Calculated properties

GGA-PBEsol gives praseodymium(III) oxide (P-3m1) (under uniaxial strain of -1.5% in the [1-100] direction) a density of states within about 0.2 eV of the Fermi level of 2.179 states/eV per atom, a spin polarisation near the Fermi level of 100 %, a largest spin moment on one atom of 1.856 μB, an energy relative to the unstrained cell of 1.207 meV/atom and a uniaxial stress, positive in tension of -1.901 GPa. MACE-MPA-0 (machine-learned potential) predicts that zinc silicon nitride (P3m1) (+1.5% isotropic strain within the (0001) plane) (remark: without LO-TO splitting) has a highest zone-center phonon frequency of 946 cm⁻¹. GGA-PBE gives Cr2NiSe4 (Fd-3m) (remark: doubtful) a density of 5.821 g/cm³, a mean distance to the nearest neighbour of 2.383 Å, a lattice constant a of 10.30 Å and a mean distance from the Ni site to its 4 nearest neighbours of 2.329 Å. SCAN gives Al6MoTi (Cmmm) a density of states within about 0.2 eV of the Fermi level of 0.215 states/eV per atom. SevenNet-0 (machine-learned potential) predicts that VTiO4 (I41md) (remark: without LO-TO splitting) has a highest zone-center phonon frequency of 709 cm⁻¹. GGA-PBE gives Sn6SSe2Te3 (C2) a density of 5.883 g/cm³, a mean distance to the nearest neighbour of 2.909 Å, a lattice constant a of 7.571 Å, a lattice constant c of 7.588 Å, a β of the conventional cell of 109.9 ° and a mean distance from the Sn site to its 6 nearest neighbours of 3.124 Å. GGA-PBE gives ordered Si0.5Ge0.5 (R-3m) (-1% isotropic strain within the (11-20) plane) a volume of 22 Å³ per atom. PBE0 predicts that TiZnLi2H8 (P-1) (under uniaxial strain of +3% in the [001] direction) has a calculated band gap of 3.1 eV. rSCAN predicts that Sc2InGaO6 (P-6m2) has a hole mass (harmonic mean over directions) of 1.287 m_e. GGA-PBE predicts that CdPbSeTe (R3m) (-1.2% isotropic strain within the (10-10) plane) has a lattice constant c of 21.03 Å, a density of 7.552 g/cm³, a mean distance to the nearest neighbour of 2.981 Å, a shortest distance from Te to its first shell of neighbours of 3.028 Å, a longest distance from Te to its first shell of neighbours of 3.242 Å and a strain normal to the (10-10) plane of 1.271 %. LDA predicts that alpha-lead(II) oxide (-1% isotropic strain within the (001) plane) (remark: without LO-TO splitting) has a highest zone-center phonon frequency of 449 cm⁻¹. HSE06 gives TiZrPbSrO6 (Pmm2) a calculated smallest direct gap of 4.378 eV. GGA-PBE gives Sn2CoNi5 (Amm2) (P = 5 GPa) a net magnetic moment of 0.1 μB per atom. GGA-PBEsol predicts that ordered AlIn0.5Ga0.5O3 (P-6m2) has a mean electron effective mass of 0.26 electron masses. GGA-PBEsol gives AlLi (P-6m2) a density of states within about 0.2 eV of the Fermi level of 0.277 states/eV per atom and a mean Fermi velocity of 9.324 10⁵ m/s. MACE-MPA-0 (machine-learned potential) gives ordered In0.5Ga0.25Al0.25N (P3m1) a formation energy of -0.4 eV per atom. LDA predicts that NiPtSi2 (Pmn21) (-1.6% isotropic strain within the (001) plane) has a lattice constant a of 3.430 Å, a lattice constant b of 5.233 Å, a lattice constant c of 5.825 Å, a density of 9.845 g/cm³, a mean distance to the nearest neighbour of 2.325 Å and a shortest distance from Si to its first shell of neighbours of 2.319 Å. PET-OMat-S (machine-learned potential) predicts that Cu6Pt (R-3m) (-3% isotropic strain within the (0001) plane) has an energy relative to the unstrained cell of 22.57 meV/atom and a mean in-plane stress, positive in tension of -10.45 GPa. PET-OMat-S+D3(BJ) (machine-learned potential) gives ordered CdS0.75Se0.25 (R3m) (-1% isotropic strain within the (0001) plane) an energy relative to the unstrained cell of 1.444 meV/atom and a mean in-plane stress, positive in tension of -0.908 GPa. GGA-PBE gives wurtzite AlN (P63mc) a bulk modulus of 193 GPa. As measured, AlN (P63mc) has a bulk modulus of 201 GPa (ceramic, hot pressed, 1% porosity). HSE06 gives a sheet of SbVSe4 (remark: not the ground state; doubtful: this k-mesh is coarse for a metal) a work function of 6.0 eV. GGA-PBEsol predicts that ordered CsCl0.6Br0.4 (Cmmm) has a volume of 36 Å³ per atom. LDA (VWN) predicts that PbAgPtMn (P-43m) (remark: doubtful: it includes the strain energy of another functional's geometry) has an energy relative to the F-43m order of 16.55 meV/atom. vdW-DF gives ordered SrZr0.5Ti0.5O3 (Fm-3m) a volume of 14 Å³ per atom. GGA-PBEsol predicts that Co2AgPd (P2/m) (+1% uniaxial strain along [001], other dimensions held) has a net magnetic moment of 0.9 μB per atom. GGA-PBEsol predicts that a sheet of Sn2SSe (on the lattice of Pb2SSe) has a mean distance to the nearest neighbour of 2.617 Å, a height between the outermost atoms of 2.720 Å and a mean distance from the Sn site to its 5 nearest neighbours of 2.936 Å. PBEsol+D3(BJ) predicts that Ag2Li3F5 (Immm) (+0.8% isotropic strain within the (001) plane) has a calculated band gap of 0.9 eV. GLLB-SC gives 8H-silicon carbide (+1.6% isotropic strain within the (10-10) plane) a calculated smallest direct gap of 3.972 eV. When unstrained SiC (3C, F-43m) is measured, the smallest direct gap is 5.8 eV (X5v-X1c critical point transition, assigned with band calculation, reflectivity). GGA-PBE predicts that LuGe2TaO6 (Fm-3m) has a calculated smallest direct gap of 1.226 eV. GGA-PBEsol gives CuLuNI (P3m1) a density of 8.145 g/cm³, a mean distance to the nearest neighbour of 2.157 Å, a lattice constant a of 3.717 Å, a lattice constant c of 6.465 Å and a mean distance from the N site to its first shell of neighbours of 1.858 Å. LDA gives ordered NiGe0.25Si0.75 (R3) a volume of 11 Å³ per atom. GGA-PBE gives hexagonal close-packed yttrium (P = 8 GPa) a lattice constant a of 3.454 Å, a lattice constant c of 5.425 Å, a density of 5.269 g/cm³, a mean distance to the nearest neighbour of 3.366 Å, a shortest distance from Y to its first shell of neighbours of 3.366 Å and a longest distance from Y to its first shell of neighbours of 3.454 Å. When Y (P63/mmc) at ambient pressure is measured, the density is 4469 kg/m³, or 4.469 g/cm³ (293 K). When Y (α, P63/mmc) at ambient pressure is measured, a = 3.648, c = 5.732 Å (298 K).